When ordered ReSTe0.5Se0.5 (Imm2) is calculated with LAK, the ΔE_mix vs. F-43m ReSTe and F-43m ReSSe is 12.01 meV per atom.